First-principles data

LAK on r2SCAN geometries run on a-InGaZnO (In:Ga:Zn = 3:1:2), In atom (bonded to 6 O at 2.12 to 2.25 Å), melt-quench model no. 5, without defects (remark: such values missed their lab check, which had only other elements; a learned potential made the glass) finished: quadrupole coupling C_Q of ¹¹⁵In = -171 MHz
r²SCAN run on a-InGaZnO4, In atom (bonded to 5 O at 2.10 to 2.21 Å), melt-quench model no. 5, without defects (remark: such values missed their lab check, which had only other elements; a learned potential made the glass) finished: quadrupole coupling C_Q of ¹¹⁵In = 126 MHz, field-gradient asymmetry η = 0.38
r²SCAN run on a-InGaZnO (In:Ga:Zn = 2:3:1), In atom (bonded to 6 O; to 5 O without the defect; 3.76 Å from the defect) at interstitial H (charge -1; as H on metal; nearest metals Ga at 1.5 Å, Ga at 1.9 Å, Ga at 3.1 Å, Ga at 3.6 Å and In at 3.8 Å) (remark: such values missed their lab check, which had only other elements; a learned potential made the glass; usually not the lowest form at this charge; includes a lasting rearrangement of the glass) finished: quadrupole coupling C_Q of ¹¹⁵In = -272 MHz, field-gradient asymmetry η = 0.65
HSE06 on r2SCAN geometries run on a-InGaZnO (In:Ga:Zn = 1:4:1), In atom (bonded to 5 O; 3.34 Å from the defect) at an O vacancy (charge +2; the missing O was bonded to 1 In and 2 Ga; nearest metals In at 2.2 Å, Ga at 2.7 Å, Ga at 2.8 Å, In at 3.3 Å and Ga at 3.5 Å) (remark: such values missed their lab check, which had only other elements; a learned potential made the glass) finished: quadrupole coupling C_Q of ¹¹⁵In = -204 MHz
r²SCAN run on amorphous indium-gallium oxide (1:1 In:Ga), In atom (bonded to 5 O at 2.02 to 2.42 Å), melt-quench model no. 1, without defects (remark: such values missed their lab check, which had only other elements; a learned potential made the glass) finished: quadrupole coupling C_Q of ¹¹⁵In = 308 MHz, field-gradient asymmetry η = 0.78
LAK on r2SCAN geometries run on a-InGaZnO (In:Ga:Zn = 5:1:3), In atom (bonded to 6 O; 3.41 Å from the defect) at an O vacancy holding one H (charge -1; as H on metal; the missing O was bonded to 3 In and 1 Zn; nearest metals In at 1.7 Å, Zn at 2.1 Å, In at 2.5 Å, In at 2.6 Å and In at 3.4 Å) (remark: such values missed their lab check, which had only other elements; a learned potential made the glass; it may ionize in a larger cell; metals trap two of the electrons, and in HSE06 such forms are almost never as stable as charge +1) finished: quadrupole coupling C_Q of ¹¹⁵In = -271 MHz
r2SCAN with semicore states run on amorphous indium-gallium oxide (2:1 In:Ga), In atom (bonded to 5 O at 2.02 to 2.26 Å), melt-quench model no. 1, without defects (remark: such values missed their lab check, which had only other elements; a learned potential made the glass) finished: quadrupole coupling C_Q of ¹¹⁵In = 129 MHz
r2SCAN with semicore states run on a-InGaZnO (In:Ga:Zn = 1:1:4), In atom (bonded to 5 O at 2.09 to 2.19 Å), melt-quench model no. 4, without defects (remark: such values missed their lab check, which had only other elements; a learned potential made the glass) finished: quadrupole coupling C_Q of ¹¹⁵In = 340 MHz
LAK on r2SCAN geometries run on a-InGaZnO (In:Ga:Zn = 4:2:3), In atom (bonded to 5 O and 1 H; to 5 O without the defect; 1.92 Å from the defect) at interstitial H (charge -1; as H on metal; nearest metals Zn at 1.6 Å, In at 1.9 Å, In at 2.4 Å, In at 3.1 Å and In at 3.2 Å) (remark: such values missed their lab check, which had only other elements; a learned potential made the glass; usually not the lowest form at this charge; includes a lasting rearrangement of the glass) finished: quadrupole coupling C_Q of ¹¹⁵In = -58 MHz
r²SCAN run on a-InGaZnO (In:Ga:Zn = 3:2:1), In atom (bonded to 5 O; 3.96 Å from the defect) at an O vacancy (charge 0; the missing O was bonded to 3 In and 1 Ga; nearest metals Ga at 1.4 Å, In at 1.8 Å, In at 2.3 Å, In at 2.9 Å and Ga at 3.7 Å) (remark: such values missed their lab check, which had only other elements; a learned potential made the glass; the structure isn't a minimum in HSE06) finished: quadrupole coupling C_Q of ¹¹⁵In = 219 MHz, field-gradient asymmetry η = 0.61
LAK on r2SCAN geometries run on a-InGaZnO (In:Ga:Zn = 3:1:1), In atom (bonded to 6 O; 3.13 Å from the defect) at an O vacancy holding two H (charge +2; as one H on metal and a hydroxyl; the missing O was bonded to 1 In and 3 Zn; nearest metals In at 2.0 Å, Zn at 2.1 Å, Zn at 2.3 Å, Zn at 2.8 Å and Zn at 3.1 Å) (remark: such values missed their lab check, which had only other elements; a learned potential made the glass) finished: quadrupole coupling C_Q of ¹¹⁵In = 238 MHz
HSE06 on r2SCAN geometries run on a-In2O3, In atom (bonded to 5 O and 1 H; to 6 O without the defect; 1.96 Å from the defect) at an O vacancy holding two H (charge +2; as one H on metal and a hydroxyl; the missing O was bonded to 4 In; nearest metals In at 2.0 Å, In at 2.1 Å, In at 2.7 Å, In at 2.8 Å and In at 3.8 Å) (remark: such values missed their lab check, which had only other elements; a learned potential made the glass) finished: quadrupole coupling C_Q of ¹¹⁵In = -227 MHz
r²SCAN run on amorphous In-Ga-Zn oxide (In:Ga:Zn = 4:1:1), In atom (bonded to 5 O; 2.65 Å from the defect) at interstitial H (charge +1; as a hydroxyl; nearest metals Zn at 2.5 Å, In at 2.6 Å, Ga at 2.6 Å, In at 2.7 Å and In at 3.0 Å) (remark: such values missed their lab check, which had only other elements; a learned potential made the glass) finished: quadrupole coupling C_Q of ¹¹⁵In = -362 MHz, field-gradient asymmetry η = 0.41
LAK on r2SCAN geometries run on a-InGaZnO (In:Ga:Zn = 2:1:2), In atom (bonded to 5 O; 3.61 Å from the defect) at an O vacancy holding one H (charge -1; as H on metal; the missing O was bonded to 1 In, 1 Ga and 1 Zn; nearest metals Ga at 1.9 Å, Zn at 1.9 Å, In at 2.2 Å, In at 3.5 Å and Ga at 3.5 Å) (remark: such values missed their lab check, which had only other elements; a learned potential made the glass; it may ionize in a larger cell; metals trap two of the electrons, and in HSE06 such forms are almost never as stable as charge +1; the sign means little, as η is near 1) finished: quadrupole coupling C_Q of ¹¹⁵In = 152 MHz
LAK on r2SCAN geometries run on a-InGaZnO (In:Ga:Zn = 2:1:1), In atom (bonded to 5 O; 2.25 Å from the defect) at an O vacancy (charge +2; the missing O was bonded to 2 In and 1 Ga; nearest metals In at 2.3 Å, Ga at 2.4 Å, In at 2.4 Å, In at 2.7 Å and Ga at 3.5 Å) (remark: such values missed their lab check, which had only other elements; a learned potential made the glass; includes a lasting rearrangement of the glass) finished: quadrupole coupling C_Q of ¹¹⁵In = 172 MHz
r²SCAN run on amorphous In-Ga-Zn oxide (In:Ga:Zn = 10:1:1), In atom (with a share of the trapped electrons; neighbours O at 2.16, 2.17, 2.35 and 2.48 Å; nearest metal Zn at 2.57 Å; 2.58 Å from the defect) at interstitial H (charge -1; as a hydroxyl; nearest metals In at 2.6 Å, Ga at 2.6 Å, Ga at 2.8 Å, In at 2.8 Å and In at 3.1 Å) (remark: such values missed their lab check, which had only other elements; a learned potential made the glass; it may ionize in a larger cell; metals trap two of the electrons, and in HSE06 such forms are almost never as stable as charge +1; includes a lasting rearrangement of the glass) finished: quadrupole coupling C_Q of ¹¹⁵In = -381 MHz, field-gradient asymmetry η = 0.31
HSE06 on r2SCAN geometries run on a-InGaZnO (In:Ga:Zn = 1:1:2), In atom (bonded to 6 O; 3.77 Å from the defect) at interstitial H (charge -1; as a hydroxyl; nearest metals Zn at 2.4 Å, Zn at 2.5 Å, Zn at 2.6 Å, In at 2.8 Å and Zn at 3.1 Å) (remark: such values missed their lab check, which had only other elements; a learned potential made the glass; it may ionize in a larger cell; metals trap two of the electrons, and in HSE06 such forms are almost never as stable as charge +1) finished: quadrupole coupling C_Q of ¹¹⁵In = 184 MHz
HSE06 on r2SCAN geometries run on amorphous In-Zn oxide (In:Zn = 2:1), In atom (with a share of the trapped electrons; neighbours O at 2.16, 2.17 and 2.20 Å; nearest metal In at 3.33 Å; 1.71 Å from the defect) at an O vacancy (charge 0; the missing O was bonded to 3 In; nearest metals In at 1.7 Å, In at 1.8 Å, In at 2.8 Å, In at 3.3 Å and In at 3.7 Å) (remark: such values missed their lab check, which had only other elements; a learned potential made the glass) finished: quadrupole coupling C_Q of ¹¹⁵In = -162 MHz, field-gradient asymmetry η = 0.61
r²SCAN run on amorphous indium-zinc oxide (5:1 In:Zn), In atom (bonded to 6 O at 2.10 to 2.26 Å), melt-quench model no. 1, without defects (remark: such values missed their lab check, which had only other elements; a learned potential made the glass) finished: quadrupole coupling C_Q of ¹¹⁵In = 64 MHz, field-gradient asymmetry η = 0.85
r²SCAN run on amorphous In-Ga oxide (In:Ga = 1:2), In atom (bonded to 5 O; to 6 O without the defect; 3.66 Å from the defect) at an O vacancy (charge 0; the missing O was bonded to 4 In; nearest metals In at 1.9 Å, In at 2.1 Å, In at 2.2 Å, Ga at 3.3 Å and In at 3.6 Å) (remark: such values missed their lab check, which had only other elements; a learned potential made the glass) finished: quadrupole coupling C_Q of ¹¹⁵In = -382 MHz, field-gradient asymmetry η = 0.51
r²SCAN run on amorphous In-Zn oxide (In:Zn = 1:2), In atom (bonded to 6 O; 3.58 Å from the defect) at an O vacancy (charge 0; the missing O was bonded to 2 In and 2 Zn; nearest metals In at 1.5 Å, Zn at 1.9 Å, In at 2.6 Å, Zn at 3.0 Å and Zn at 3.0 Å) (remark: such values missed their lab check, which had only other elements; a learned potential made the glass) finished: quadrupole coupling C_Q of ¹¹⁵In = 122 MHz, field-gradient asymmetry η = 0.81
HSE06 on r2SCAN geometries run on amorphous indium-gallium oxide (3:1 In:Ga), In atom (bonded to 5 O at 2.06 to 2.26 Å), melt-quench model no. 4, without defects (remark: such values missed their lab check, which had only other elements; a learned potential made the glass) finished: quadrupole coupling C_Q of ¹¹⁵In = -201 MHz
r²SCAN run on a-InGaZnO (In:Ga:Zn = 2:2:1), In atom (bonded to 6 O at 2.12 to 2.43 Å), melt-quench model no. 3, without defects (remark: such values missed their lab check, which had only other elements; a learned potential made the glass) finished: quadrupole coupling C_Q of ¹¹⁵In = 170 MHz, field-gradient asymmetry η = 0.75